surface reaction Al(CH₃)₂ClF_ads → Al(CH₃)ClF_ads + CH₃_ads on RuAl(100), Al termination by harmonic transition-state theory on rev-vdW-DF2 (remark: this method missed its lab check on barriers) => log10 of the forward rate constant in s⁻¹ (200 °C) 6.5, log10 of the forward rate constant in s⁻¹ (300 °C) 7.4, log10 of the forward rate constant in s⁻¹ (400 °C) 8.0, log10 of the backward rate constant in s⁻¹ (300 °C, per site at unit coverages) 7.0
TiF* -> Ti* + F* on Ti₅Si₃(0001) terminated by both Si and Ti by harmonic transition-state theory on optB88-vdW//rev-vdW-DF2 (remark: the same calculation in rev-vdW-DF2 missed its lab check on barriers) => log10 of the forward rate constant in s⁻¹ (200 °C) 5.1, log10 of the forward rate constant in s⁻¹ (300 °C) 6.4, log10 of the forward rate constant in s⁻¹ (400 °C) 7.4
reaction Ti(N(CH3)2)2Cl2* + H* → Ti(N(CH3)2)Cl2* + HN(CH3)2* on Al-terminated γ-TiAl(110) by harmonic transition-state theory on optB88-vdW//rev-vdW-DF2 (remark: the same calculation in rev-vdW-DF2 missed its lab check on barriers) => log10 of the forward rate constant in s⁻¹ (200 °C, per site at unit coverages) -1.7, log10 of the forward rate constant in s⁻¹ (300 °C, per site at unit coverages) 1.2, log10 of the forward rate constant in s⁻¹ (400 °C, per site at unit coverages) 3.3, log10 of the backward rate constant in s⁻¹ (300 °C, per site at unit coverages) 4.1
HCN(ads) → CN(ads) + H(ads) on HfN(100) with mixed Hf/N termination by harmonic transition-state theory on RPBE//rev-vdW-DF2 (remark: the program warned about an electronic state) => log10 of the forward rate constant in s⁻¹ (200 °C) 5.4, log10 of the forward rate constant in s⁻¹ (300 °C) 6.8, log10 of the forward rate constant in s⁻¹ (400 °C) 7.8, log10 of the backward rate constant in s⁻¹ (300 °C, per site at unit coverages) 0.6
*MoO₂(CH₃)I + *H → *MoO₂I + *CH₄ on Mo(110) by harmonic transition-state theory on optB88-vdW//rev-vdW-DF2 (remark: the same calculation in rev-vdW-DF2 missed its lab check on barriers; the saddle is only one stage's, and another may be higher; DFT didn't follow the whole path) => log10 of the forward rate constant in s⁻¹ (200 °C, per site at unit coverages) 6.6, log10 of the forward rate constant in s⁻¹ (300 °C, per site at unit coverages) 7.9, log10 of the forward rate constant in s⁻¹ (400 °C, per site at unit coverages) 8.9
dissociation of adsorbed CH₂NH into adsorbed CHNH and H on Ru(10-15) by harmonic transition-state theory on optB88-vdW//rev-vdW-DF2 (remark: the same calculation in rev-vdW-DF2 missed its lab check on barriers) => log10 of the forward rate constant in s⁻¹ (200 °C) 8.7, log10 of the forward rate constant in s⁻¹ (300 °C) 9.3, log10 of the forward rate constant in s⁻¹ (400 °C) 9.8, log10 of the backward rate constant in s⁻¹ (300 °C, per site at unit coverages) 5.6, log10 of the reaction probability per collision from the gas (300 °C) 0.0
dissociation of Ir(CH₃C(O)CHC(CH₂)O)(CO)₂* into Ir(CO)₂* and CH₃C(O)CHC(CH₂)O* on Al/Ir-terminated IrAl(110) by harmonic transition-state theory on RPBE//rev-vdW-DF2 => log10 of the forward rate constant in s⁻¹ (200 °C) 5.8, log10 of the forward rate constant in s⁻¹ (300 °C) 7.3, log10 of the forward rate constant in s⁻¹ (400 °C) 8.3, log10 of the backward rate constant in s⁻¹ (300 °C, per site at unit coverages) 0.5
NHNH(ads) → NHN(ads) + H(ads) on TiN(100) with mixed N/Ti termination by harmonic transition-state theory on RPBE//rev-vdW-DF2 => log10 of the forward rate constant in s⁻¹ (200 °C) -2.6, log10 of the forward rate constant in s⁻¹ (300 °C) 0.1, log10 of the forward rate constant in s⁻¹ (400 °C) 2.0, log10 of the backward rate constant in s⁻¹ (300 °C, per site at unit coverages) 6.3, log10 of the reaction probability per collision from the gas (300 °C) -6.0
the reaction BC* → B* + C* on Ir(211) by harmonic transition-state theory on rev-vdW-DF2 (remark: this method missed its lab check on barriers) => log10 of the forward rate constant in s⁻¹ (200 °C) 4.2, log10 of the forward rate constant in s⁻¹ (300 °C) 5.8, log10 of the forward rate constant in s⁻¹ (400 °C) 6.8, log10 of the backward rate constant in s⁻¹ (300 °C, per site at unit coverages) 3.2
the reaction Rh(EtCp)(cod)* → Rh(cyclo[C(CHCH3)CHCHCHCH])(cod)* + H* on Rh(111) precovered with 1.3 (EtCp) per nm², 1.57 nm² cell, cod: 1,5-cyclooctadiene by harmonic transition-state theory on RPBE//rev-vdW-DF2 (remark: may be too fast, as any rise to the separated fragments isn't counted; the reactant is unbound in this method, so this means little) => log10 of the forward rate constant in s⁻¹ (200 °C) 1.3, log10 of the forward rate constant in s⁻¹ (300 °C) 3.3, log10 of the forward rate constant in s⁻¹ (400 °C) 4.8
surface reaction IrCl₃(ads) + H(ads) → IrCl₂(ads) + HCl(ads) on Si-terminated IrSi(011) (lattice parameters b < a < c) by harmonic transition-state theory on r2SCAN+rVV10//rev-vdW-DF2 (remark: the same calculation in rev-vdW-DF2 missed its lab check on barriers; a bond is so stretched that an adsorbate may be little more than its pieces; a lower path, on which other bonds change too, may exist) => log10 of the forward rate constant in s⁻¹ (200 °C, per site at unit coverages) 1.0, log10 of the forward rate constant in s⁻¹ (300 °C, per site at unit coverages) 3.2, log10 of the forward rate constant in s⁻¹ (400 °C, per site at unit coverages) 4.8
the reaction cyclo[CH(SiCl)CHCHCHCH]* → (Cp)* + SiCl* on Si-terminated C54-TiSi2(111) by harmonic transition-state theory on RPBE//rev-vdW-DF2 => log10 of the forward rate constant in s⁻¹ (200 °C) 5.6, log10 of the forward rate constant in s⁻¹ (300 °C) 6.9, log10 of the forward rate constant in s⁻¹ (400 °C) 7.7
dissociation step *Al(CH₂CHCH₂)(C₂H₅)₂ → *Al(CH₂CHCH₂)(C₂H₅) + *C₂H₅ on the (110) facet of NiAl terminated by both Al and Ni by harmonic transition-state theory on RPBE//rev-vdW-DF2 (remark: the reactant is unbound in this method, so this means little) => log10 of the forward rate constant in s⁻¹ (200 °C) 7.6, log10 of the forward rate constant in s⁻¹ (300 °C) 8.4, log10 of the forward rate constant in s⁻¹ (400 °C) 8.9
SiF₂I₂(ads) → SiFI₂(ads) + F(ads) on NiSi(111) with mixed Ni/Si termination by harmonic transition-state theory on rev-vdW-DF2 (remark: this method missed its lab check on barriers; only an estimate, as no saddle converged) => log10 of the forward rate constant in s⁻¹ (200 °C) 2.0, log10 of the forward rate constant in s⁻¹ (300 °C) 3.9, log10 of the forward rate constant in s⁻¹ (400 °C) 5.2, log10 of the backward rate constant in s⁻¹ (300 °C, per site at unit coverages) -8.9, log10 of the reaction probability per collision from the gas (300 °C) -8.6
*CH₃CN + *O → *CH₂CN + *OH on W(110) by harmonic transition-state theory on r2SCAN+rVV10//rev-vdW-DF2 (remark: the same calculation in rev-vdW-DF2 missed its lab check on barriers) => log10 of the forward rate constant in s⁻¹ (200 °C, per site at unit coverages) -7.2, log10 of the forward rate constant in s⁻¹ (300 °C, per site at unit coverages) -3.7, log10 of the forward rate constant in s⁻¹ (400 °C, per site at unit coverages) -1.3, log10 of the backward rate constant in s⁻¹ (300 °C, per site at unit coverages) 10.4
reaction cyclo[CCCHCHCHCH]* → CHCHCHCHCC* on Mo/N-terminated β-Mo2N(001) by harmonic transition-state theory on optB88-vdW//rev-vdW-DF2 (remark: the same calculation in rev-vdW-DF2 missed its lab check on barriers) => log10 of the forward rate constant in s⁻¹ (200 °C) -1.2, log10 of the forward rate constant in s⁻¹ (300 °C) 1.4, log10 of the forward rate constant in s⁻¹ (400 °C) 3.2, log10 of the backward rate constant in s⁻¹ (300 °C) 4.5
surface reaction MoOI₂(a) → MoI₂(a) + O(a) on the Si termination of hexagonal MoSi₂(10-11) by harmonic transition-state theory on rev-vdW-DF2 (remark: this method missed its lab check on barriers) => log10 of the forward rate constant in s⁻¹ (200 °C) 3.4, log10 of the forward rate constant in s⁻¹ (300 °C) 5.1, log10 of the forward rate constant in s⁻¹ (400 °C) 6.2, log10 of the backward rate constant in s⁻¹ (300 °C, per site at unit coverages) 7.7
the reaction AlHBr2* → AlHBr* + Br* on Al/Sc-terminated Al3Sc(111) by harmonic transition-state theory on rev-vdW-DF2 (remark: this method missed its lab check on barriers; the saddle has no imaginary mode on a rigid slab; the saddle is mainly another motion than the bond's breaking) => log10 of the forward rate constant in s⁻¹ (200 °C) 10.9, log10 of the forward rate constant in s⁻¹ (300 °C) 11.0, log10 of the forward rate constant in s⁻¹ (400 °C) 11.1, log10 of the backward rate constant in s⁻¹ (300 °C, per site at unit coverages) 9.0, log10 of the reaction probability per collision from the gas (300 °C) 0.0
surface reaction SiF₃N(CH₃)₂_ads → N(CH₃)₂_ads + SiF₃_ads on NiSi₂(111), Si termination by harmonic transition-state theory on optB88-vdW//rev-vdW-DF2 (remark: the same calculation in rev-vdW-DF2 missed its lab check on barriers) => log10 of the forward rate constant in s⁻¹ (200 °C) 2.5, log10 of the forward rate constant in s⁻¹ (300 °C) 3.9, log10 of the forward rate constant in s⁻¹ (400 °C) 4.9, log10 of the backward rate constant in s⁻¹ (300 °C, per site at unit coverages) -0.2, log10 of the reaction probability per collision from the gas (300 °C) -8.1
AlClI(ads) → AlCl(ads) + I(ads) on CoAl(110) with mixed Al/Co termination by harmonic transition-state theory on RPBE//rev-vdW-DF2 (remark: a bond is so stretched that an adsorbate may be little more than its pieces) => log10 of the forward rate constant in s⁻¹ (200 °C) 11.0, log10 of the forward rate constant in s⁻¹ (300 °C) 11.3, log10 of the forward rate constant in s⁻¹ (400 °C) 11.5
H loss from adsorbed cyclopentadienyl to give cyclo[CCHCHCHCH]* and H* on Si-terminated CoSi₂(111) by harmonic transition-state theory on rev-vdW-DF2 (remark: this method missed its lab check on barriers) => log10 of the forward rate constant in s⁻¹ (200 °C) 5.9, log10 of the forward rate constant in s⁻¹ (300 °C) 7.3, log10 of the forward rate constant in s⁻¹ (400 °C) 8.3, log10 of the backward rate constant in s⁻¹ (300 °C, per site at unit coverages) 5.2
the reaction cyclo[CH(SiH3)CHCHCHCH]* → (Cp)* + SiH3* on Si-terminated PtSi(011) (axes b < a < c) by harmonic transition-state theory on RPBE//rev-vdW-DF2 => log10 of the forward rate constant in s⁻¹ (200 °C) -2.6, log10 of the forward rate constant in s⁻¹ (300 °C) 0.2, log10 of the forward rate constant in s⁻¹ (400 °C) 2.2, log10 of the backward rate constant in s⁻¹ (300 °C, per site at unit coverages) -1.8, log10 of the reaction probability per collision from the gas (300 °C) -10.5
the reaction SiF3CH3* → SiF2CH3* + F* on Si-terminated NbSi2(10-12) by harmonic transition-state theory on rev-vdW-DF2 (remark: this method missed its lab check on barriers) => log10 of the forward rate constant in s⁻¹ (200 °C) 3.2, log10 of the forward rate constant in s⁻¹ (300 °C) 4.7, log10 of the forward rate constant in s⁻¹ (400 °C) 5.7, log10 of the backward rate constant in s⁻¹ (300 °C, per site at unit coverages) 4.8, log10 of the reaction probability per collision from the gas (300 °C) -8.4
dissociation step *Co(CH₂CHCH₂)(CO)₂ → *Co(CH₂CHCH₂)(CO) + *CO on the (100) facet of CoSi terminated by both Co and Si by harmonic transition-state theory on rev-vdW-DF2 (remark: this method missed its lab check on barriers; the barrier may be too low, as DFT didn't follow the whole path) => log10 of the forward rate constant in s⁻¹ (200 °C) 10.5, log10 of the forward rate constant in s⁻¹ (300 °C) 10.9, log10 of the forward rate constant in s⁻¹ (400 °C) 11.2, log10 of the backward rate constant in s⁻¹ (300 °C, per site at unit coverages) 5.6